Hf2ZrSnSe8 in P3m1, Bi incorporated on the Sn sublattice (BiSn), 1 in 4; mBEEF (remark: doubtful: it includes the strain energy of another functional's geometry); substitution energy E_sub 1.1 eV
Ti4AgC3 in P6_3/mmc; r2SCAN meta-GGA; DOS near EF (about ±0.4 eV) 0.431 states/eV per atom
Pd5Sn in R32, Au incorporated on the Pd sublattice (AuPd) (next to 10 Pd and 2 Sn), 1 in 20; DFT (PBEsol); DOS near EF (about ±0.4 eV) 0.709 states/eV per atom
Ti10CuSb5 in C2, neutral H interstitial defect (H_i), 32-atom cell; DFT (PBEsol); DOS near EF (about ±0.4 eV) 0.910 states/eV per atom
AgIn3 in Pm-3m, Sn incorporated on the In sublattice (SnIn) (10-fold site), 1 in 18; r2SCAN meta-GGA; lattice parameter along the a axis 6.732 angstrom; ⟨dNN⟩ (dopant site, 10-fold coordination) 3.199 angstrom; relative change in mean atomic volume 0.394 %
HfSnS3Se in Imm2; DFT-LDA (remark: doubtful: it includes the strain energy of another functional's geometry); heat of formation -1.0 eV/atom
rhombohedral Ni3Se2 in R32, (10-10) surface, 6.9 Å film; DFT-LDA; DOS near EF (about ±0.2 eV) 0.830 states/eV per atom
Pt2S3Se, Bi incorporated on the Pt sublattice (BiPt) (site 3 of 3) in a sheet, 1 in 12; r2SCAN meta-GGA; E_vac − EF 5.3 eV